DFT results

compound	case	functional	remark	result
monoclinic zirconium(IV) oxide	missing Zr atom (v_Zr), net spin moment: 0 μB for charge -2, 1 μB for charge -3, metastable defect configuration for charge -2	HSE06	one charge is never the lowest (negative U); from an extrapolated curve; such values missed their lab check	Franck–Condon shift dFC in charge state -2, from the geometry of charge state -3 2.52 eV; Franck–Condon shift dFC in charge state -3, from the geometry of charge state -2 4.31 eV
Nb at the Σ11 (113)[1-10] symmetric tilt grain boundary in bcc Mo	substituting on the most open Mo site, one solute atom per 0.99 nm²	r2SCAN	this method missed its lab check	dopant or impurity segregation energy, bulk Mo substitutional site as zero (negative if trapped) -0.57 eV
bare Co(0001) versus amorphous SiO2 with 4.1 OH per nm²	initial uptake of (cyclopentadienyl)tris(dimethylamido)hafnium with no inhibitor, precursor at 10 Pa	transition-state theory on optB88-vdW//r2SCAN+rVV10 (no better than guessing on published processes)	r2SCAN+rVV10 missed its lab check on sticking probabilities; first steps on ideal surfaces, not a film's selectivity; one patch of a glass that a learned potential made; the slab has a lower form; this approach missed its lab check on selectivity; uptake on Co(0001) may be too high	lg of the substrate-to-substrate uptake rate ratio, Co(0001) divided by SiO2, T = 150 °C 0.0; lg of the substrate-to-substrate uptake rate ratio, Co(0001) divided by SiO2, T = 250 °C 0.0; lg of the substrate-to-substrate uptake rate ratio, Co(0001) divided by SiO2, T = 350 °C 0.0
the fcc Rh(111) / 6 atomic planes of rock-salt TiN(001) / fcc Rh(111) junction	listed from the bottom up, matched at 16:11:16 surface cells, strained by up to 1.6%, each crystal's close-packed rows turned from the last one's by 4° then 4°, the two leads twinned	r2SCAN	an idealized interface	interlayer spacing between the lower Rh and the TiN 2.33 angstrom; d_min(Rh-N) between the bottom Rh and the TiN 2.13 angstrom; d_min(Rh-Ti) between the bottom Rh and the TiN 2.41 angstrom
Si0.5Ge0.5(100)(2×1) with one F per dimer atom	etch step (*Si)2(*SiF)GeF → the surface without it + GeF2(g) (GeF2 leaving, with its neighbour's F), one Ge at the site coordinated before the step to F at 1.74 Å and Si at 2.40, 2.41 and 2.46 Å, 1.22 nm² simulation cell	r2SCAN+rVV10	one random arrangement of the alloy; the saddle covers only part of the step	ΔZPE of the barrier -0.05 eV
SiMe3(OEt) adsorbed on bare Cu(111)	coverage 0.67 per nm², intact	rev-vdW-DF2	the same calculation in r2SCAN+rVV10 missed its lab check	binding energy to the surface (negative if bound) -0.60 eV
gaseous SnF2Br⁻	singlet, anion of: bromodifluorotin	ωB97X-D3(BJ)	-	centre-to-ligand Sn–F distance 1.992 angstrom; R_Sn–Br 2.635 angstrom; angle subtended at Sn by Br and F 96 degrees; angle between two Sn–F bonds 94 degrees
oxygen vacancy near the a-Al2O3/a-SiO2 interface	3-coordinated site (all Al) in amorphous Al2O3, 3.7 Å away from interface 1	r2SCAN	one site in one model; a metastable level in HSE06; includes a wider rearrangement of the stack; not converged with the cell's size; a lower structure may be missing; the same calculation in HSE06 missed its lab check	Fermi level above the amorphous Al2O3 VBM at which charge states +2 and +1 have equal formation energy 3.44 eV
Si at the coincidence interface of Ir(111) with Si-terminated 3C-SiC(111)	areal solute density 1/0.77 nm⁻², commensurate 4:3 surface cells, θ = 30°, ε(SiC) = 1.9%, 1.9%	r2SCAN	not checked against measurements; an idealized interface, with no sites tried inside the SiC; the conductor would break within itself first; includes a transfer of charge that parted faces wouldn't have	E_seg,FS (solute, bulk Ir substitutional site to SiC fracture surface, negative if bound) -0.44 eV
antipolar Pbca phase of ZrO2 with 6.25% of the cations replaced by La, another 6.25% by Al and 3.12% of the O atoms removed for charge compensation	0 GPa, Zr28La2Al2O62 quasirandom supercell, single configuration	PBEsol	not checked against measurements	smallest pseudocubic lattice constant 5.063 angstrom; pseudocubic lattice parameter bpc, with apc ≤ bpc ≤ cpc 5.111 angstrom; longest edge of the pseudocubic cell 5.201 angstrom
clean TiN(100)	O atom (bonded to H and C, and to Ti of the surface; donating an H bond to N) of intact adsorbed EtOH, 0.86 nm⁻² coverage	r2SCAN on r2SCAN+rVV10 geometries	-	ground-state q_Bader(O) -1.24 e
bare W(110) surface	bis(acetylacetonato)dicarbonylruthenium adsorbed, 10 Pa gas pressure, 1.48 nm² cell	transition-state theory on optB88-vdW//r2SCAN+rVV10	not checked against measurements; crowded by its periodic images; the adsorbed molecule has a nearly broken bond	log10(equilibrium coverage) of the molecularly adsorbed species at 250 °C, as a fraction of sites and with reactions neglected 0.0
H2O adsorbed on Si-terminated t-WSi2(112)	-	rev-vdW-DF2	-	change in zero-point vibrational energy (ZPVE) upon adsorption 0.08 eV; net atoms-in-molecules (AIM) charge of the adsorbate -0.02 e; work function change upon adsorption at one adsorbate per 1.24 nm² -0.61 eV; top harmonic vibrational frequency of the adsorbed species 3613 cm^-1
wurtzite Zn0.67Mg0.33O alloyed with Ca at 4.17% of the cation sites	zero pressure, one Zn30Mg16Ca2O48 SQS, single-domain state	r2SCAN+rVV10	not checked against measurements	stiffness coefficient C11 201 GPa; stiffness coefficient C12 122 GPa; stiffness coefficient C13 109 GPa; stiffness coefficient C33 177 GPa; stiffness coefficient C44 42 GPa
a-SiO2 with OH:Si = 1:6 (Si36O75H6 cell)	reaction Si-O + NH3 → Si-NH2 + H-O of one molecule with one Si-O bond, at one Si–O–Si linkage of 152°, 1.62 Å breaking bond selected for a low-energy final state, target Si bonded to 4 O, leaving O to 2 Si	r2SCAN+rVV10	the glass is a bond-switching model	change in zero-point energy on forming the prereaction complex from the gas-phase molecule and the empty glass 0.10 eV; change in zero-point energy on reaction (from the free molecule and the empty glass) 0.09 eV
corundum (aluminum(III) oxide)	Mg-on-Al substitution adjacent to a C-on-O substitution (Mg_Al–C_O), charge +1, C1 symmetry, atom: the defect's C, with 2 O, 2 Al and 1 Mg as neighbours	r2SCAN	-	largest principal self-force constant with all other atoms frozen 28.3 eV/Å²; intermediate principal value of the onsite force-constant tensor Φii (all other atoms clamped) 22.3 eV/Å²; smallest eigenvalue of the on-site force-constant matrix with all other atoms held fixed 15.4 eV/Å²